| Compound | Symmetry | Case | Method | Result |
|---|---|---|---|---|
| O6Sc3V | Ibca, no. 73 | - | r²SCAN+U | E_f -3.58 eV atom⁻¹ |
| AgKTe3Zr | P21/m, no. 11 | - | r²SCAN+rVV10 | bulk elastic modulus 29 GPa |
| CuSi4Ti2 | Cmcm, no. 63 | - | DFT (r2SCAN) | elastic shear modulus 109 GPa; elastic modulus (E) 260 GPa |
| Li2BiCo3O8 | P4332 | no spin | r²SCAN+U | elastic shear modulus 78.7 GPa; elastic modulus (E) 199 GPa |
| LaMn2P2 | I4/mmm, no. 139 | - | r²SCAN, with independent particles | film k at 365 nm 2.09; film refractive index at 365 nm 2.71 |
| Mo7Zr | P4/mmm, no. 123 | wavelength: 633, thickness: 10 | PBEsol, for the best-conducting or the mean polarisation | lowest plasmon energy (best-conducting or mean polarization) 10.76 eV |
| AgInMgSe3 | C2221, no. 20 | - | DD-r²SCANH with spin-orbit coupling | calculated bandgap 2.02 eV |
| GdV2O4 | Pnma | - | DFT (r2SCAN) | E_f -2.93 eV atom⁻¹ |